Q: What does r2SCAN+rVV10 give for Eu(H<sub>2</sub>PO<sub>4</sub>)<sub>2</sub>·H<sub>2</sub>O in No. 2?
A: The m*<sub>e</sub> (∥ layers) is 0.54 m0, the electron DOS mass m<sub>de</sub> is 0.36 m0, the effective density of states in the conduction band at 300 K is 5.5e+18 cm⁻³, the splitting between the lowest CB and the next like-spin CB is 1.05 eV, the energy offset to the CBM of the other spin channel is 0.07 eV and the density of states effective mass of holes is 43 m0.

Task: estimate the r2SCAN+rVV10 result for NaAs<sub>4</sub>O<sub>6</sub>Br in No. 62.
Answer: m*<sub>e</sub> (∥ layers) 0.85 m0, electron DOS mass m<sub>de</sub> 1.7 m0, effective density of states in the conduction band at 300 K 5.5e+19 cm⁻³, energy separation to the next conduction band 0.00 eV, m<sub>h</sub>* 1.8 m0 and hole mass m<sub>h</sub> along the layers 1.3 m0

Q: What does r2SCAN+rVV10 give for CH<sub>2</sub>HgN<sub>5</sub> in No. 14?
A: The m*<sub>e</sub> (∥ layers) is 0.67 m0, the electron DOS mass m<sub>de</sub> is 0.92 m0, the effective density of states in the conduction band at 300 K is 2.2e+19 cm⁻³, the energy separation to the next conduction band is 0.34 eV, the m<sub>h</sub>* is 1.4 m0 and the hole mass m<sub>h</sub> along the layers is 1.6 m0.

Q: What does r2SCAN+rVV10 give for GeTeSe in P1?
A: The m*<sub>e</sub> (∥ layers) is 0.38 m0, the electron DOS mass m<sub>de</sub> is 0.90 m0, the effective density of states in the conduction band at 300 K is 2.2e+19 cm⁻³, the energy separation to the next conduction band is 0.30 eV, the m<sub>h</sub>* is 0.84 m0 and the hole mass m<sub>h</sub> along the layers is 0.58 m0.

Q: What does r2SCAN+rVV10 give for scandium uranium bromide (ScUBr<sub>6</sub>) in No. 12?
A: The m*<sub>e</sub> (∥ layers) is 1.8 m0, the electron DOS mass m<sub>de</sub> is 2.6 m0, the effective density of states in the conduction band at 300 K is 1e+20 cm⁻³, the splitting between the lowest CB and the next like-spin CB is 0.03 eV, the m<sub>h</sub>* is 35 m0 and the hole mass m<sub>h</sub> along the layers is 25 m0.

Q: What does r2SCAN+U+rVV10 give for CoSb2O3I2 in P-1?
A: The m*<sub>e</sub> (∥ layers) is 0.89 m0, the electron DOS mass m<sub>de</sub> is 2.2 m0, the effective density of states in the conduction band at 300 K is 8.2e+19 cm⁻³, the splitting between the lowest CB and the next like-spin CB is 0.22 eV, the m<sub>h</sub>* is 1.5 m0 and the hole mass m<sub>h</sub> along the layers is 1.1 m0.

Q: What does r2SCAN+U+rVV10 give for nickel cobalt chloride (Ni<sub>2</sub>CoCl<sub>6</sub>) in No. 12?
A: The m*<sub>e</sub> (∥ layers) is 22 m0, the electron DOS mass m<sub>de</sub> is 21 m0, the effective density of states in the conduction band at 300 K is 2.4e+21 cm⁻³, the splitting between the lowest CB and the next like-spin CB is 0.00 eV, the m<sub>h</sub>* is 2.9 m0 and the hole mass m<sub>h</sub> along the layers is 1.9 m0.

Task: estimate the r2SCAN+rVV10 result for ordered PtSe<sub>0.5</sub>S<sub>1.5</sub> in No. 12.
Answer: m*<sub>e</sub> (∥ layers) 0.48 m0, electron DOS mass m<sub>de</sub> 1.8 m0, effective density of states in the conduction band at 300 K 6.1e+19 cm⁻³, energy separation to the next conduction band 0.27 eV, m<sub>h</sub>* 1.4 m0 and hole mass m<sub>h</sub> along the layers 1.2 m0

Q: What does r2SCAN+rVV10 give for ThS<sub>2</sub>Br<sub>2</sub> in No. 2?
A: The m*<sub>e</sub> (∥ layers) is 18 m0, the electron DOS mass m<sub>de</sub> is 13 m0, the effective density of states in the conduction band at 300 K is 1.2e+21 cm⁻³, the energy separation to the next conduction band is 0.25 eV, the m<sub>h</sub>* is 4.6 m0 and the hole mass m<sub>h</sub> along the layers is 5.8 m0.

Q: What does r2SCAN+rVV10 give for BiSbF<sub>8</sub> in No. 11?
A: The m*<sub>e</sub> (∥ layers) is 0.75 m0, the electron DOS mass m<sub>de</sub> is 0.89 m0, the effective density of states in the conduction band at 300 K is 2.1e+19 cm⁻³, the energy separation to the next conduction band is 0.67 eV, the m<sub>h</sub>* is 5.5 m0 and the hole mass m<sub>h</sub> along the layers is 3.8 m0.

Task: estimate the r2SCAN+rVV10 result for YPSe3S in P-1.
Answer: m*<sub>e</sub> (∥ layers) 0.70 m0, electron DOS mass m<sub>de</sub> 1.5 m0, effective density of states in the conduction band at 300 K 4.4e+19 cm⁻³, energy separation to the next conduction band 0.53 eV, m<sub>h</sub>* 1.4 m0 and hole mass m<sub>h</sub> along the layers 1.3 m0

Task: estimate the r2SCAN+rVV10 result for HoTe<sub>2</sub>O<sub>5</sub>Cl in No. 2.
Answer: m*<sub>e</sub> (∥ layers) 0.68 m0, electron DOS mass m<sub>de</sub> 1.0 m0, effective density of states in the conduction band at 300 K 2.5e+19 cm⁻³, energy separation to the next conduction band 0.08 eV, m<sub>h</sub>* 1.1 m0 and hole mass m<sub>h</sub> along the layers 0.73 m0

Q: What does r2SCAN+rVV10 give for GaPoCl in Pnnm?
A: The m*<sub>e</sub> (∥ layers) is 0.18 m0, the electron DOS mass m<sub>de</sub> is 0.25 m0, the effective density of states in the conduction band at 300 K is 3.1e+18 cm⁻³, the energy separation to the next conduction band is 0.23 eV, the m<sub>h</sub>* is 0.36 m0 and the hole mass m<sub>h</sub> along the layers is 0.26 m0.

Q: What does r2SCAN+rVV10 give for mercury rhenium oxide (Hg<sub>5</sub>Re<sub>2</sub>O<sub>10</sub>) in No. 14?
A: The m*<sub>e</sub> (∥ layers) is 0.31 m0, the electron DOS mass m<sub>de</sub> is 0.45 m0, the effective density of states in the conduction band at 300 K is 7.6e+18 cm⁻³, the energy separation to the next conduction band is 1.25 eV, the m<sub>h</sub>* is 3.1 m0 and the hole mass m<sub>h</sub> along the layers is 3.4 m0.

Task: estimate the r2SCAN+rVV10 result for rubidium thallium zirconium sulfide (RbTlZrS<sub>3</sub>) in No. 11.
Answer: m*<sub>e</sub> (∥ layers) 0.98 m0, electron DOS mass m<sub>de</sub> 3.6 m0, effective density of states in the conduction band at 300 K 1.7e+20 cm⁻³, energy separation to the next conduction band 0.22 eV, m<sub>h</sub>* 0.74 m0 and hole mass m<sub>h</sub> along the layers 1.4 m0

Task: estimate the r2SCAN+U+rVV10 result for lead manganese bromide (PbMn<sub>5</sub>Br<sub>12</sub>) in No. 12.
Answer: m*<sub>e</sub> (∥ layers) 1.2 m0, electron DOS mass m<sub>de</sub> 3.8 m0, effective density of states in the conduction band at 300 K 1.8e+20 cm⁻³, splitting between the lowest CB and the next like-spin CB 0.00 eV, energy offset to the CBM of the other spin channel 0.36 eV and m<sub>h</sub>* 3.2 m0

Q: What does r2SCAN+rVV10 give for gold iodide (AuI) in No. 67?
A: The m*<sub>e</sub> (∥ layers) is 0.58 m0, the electron DOS mass m<sub>de</sub> is 1.3 m0, the effective density of states in the conduction band at 300 K is 3.8e+19 cm⁻³, the energy separation to the next conduction band is 0.00 eV, the m<sub>h</sub>* is 0.42 m0 and the hole mass m<sub>h</sub> along the layers is 0.35 m0.

Task: estimate the r2SCAN+rVV10 result for Re<sub>2</sub>RbO<sub>2</sub>F<sub>9</sub> in No. 13.
Answer: m*<sub>e</sub> (∥ layers) 24 m0, electron DOS mass m<sub>de</sub> 13 m0, effective density of states in the conduction band at 300 K 1.2e+21 cm⁻³, splitting between the lowest CB and the next like-spin CB 0.00 eV, energy offset to the CBM of the other spin channel 0.02 eV and m<sub>h</sub>* 24 m0

Q: What does r2SCAN+rVV10 give for PaO<sub>2</sub>Br in No. 63?
A: The m*<sub>e</sub> (∥ layers) is 11 m0, the electron DOS mass m<sub>de</sub> is 16 m0, the effective density of states in the conduction band at 300 K is 1.6e+21 cm⁻³, the energy separation to the next conduction band is 0.00 eV, the m<sub>h</sub>* is 1.3 m0 and the hole mass m<sub>h</sub> along the layers is 1.7 m0.

Task: estimate the r2SCAN+rVV10 result for CuN<sub>2</sub>O<sub>6</sub> in No. 2.
Answer: m*<sub>e</sub> (∥ layers) 6.4 m0, electron DOS mass m<sub>de</sub> 11 m0, effective density of states in the conduction band at 300 K 8.7e+20 cm⁻³, splitting between the lowest CB and the next like-spin CB 1.59 eV, energy offset to the CBM of the other spin channel 1.54 eV and m<sub>h</sub>* 4.7 m0

Task: estimate the r2SCAN+rVV10 result for PaS<sub>2</sub>Br<sub>2</sub> in No. 12.
Answer: m*<sub>e</sub> (∥ layers) 2.2 m0, electron DOS mass m<sub>de</sub> 1.8 m0, effective density of states in the conduction band at 300 K 6.1e+19 cm⁻³, splitting between the lowest CB and the next like-spin CB 0.20 eV, energy offset to the CBM of the other spin channel 0.52 eV and m<sub>h</sub>* 5.1 m0

Task: estimate the r2SCAN+rVV10 result for cobalt iron sulfide (CoFeS<sub>2</sub>) in No. 39.
Answer: m*<sub>e</sub> (∥ layers) 3.7 m0, electron DOS mass m<sub>de</sub> 7.5 m0, effective density of states in the conduction band at 300 K 5.2e+20 cm⁻³, splitting between the lowest CB and the next like-spin CB 0.03 eV, m<sub>h</sub>* 6.4 m0 and hole mass m<sub>h</sub> along the layers 4.6 m0

Task: estimate the r2SCAN+rVV10 result for YO<sub>2</sub>H<sub>2</sub>Cl in No. 11.
Answer: m*<sub>e</sub> (∥ layers) 1.2 m0, electron DOS mass m<sub>de</sub> 1.1 m0, effective density of states in the conduction band at 300 K 3e+19 cm⁻³, energy separation to the next conduction band 0.81 eV, m<sub>h</sub>* 1.7 m0 and hole mass m<sub>h</sub> along the layers 1.3 m0

Task: estimate the r2SCAN+rVV10 result for Sn<sub>5</sub>K<sub>3</sub>Cl<sub>3</sub>F<sub>10</sub> in No. 63.
Answer: m*<sub>e</sub> (∥ layers) 0.72 m0, electron DOS mass m<sub>de</sub> 1.2 m0, effective density of states in the conduction band at 300 K 3.4e+19 cm⁻³, energy separation to the next conduction band 0.10 eV, m<sub>h</sub>* 3.5 m0 and hole mass m<sub>h</sub> along the layers 2.4 m0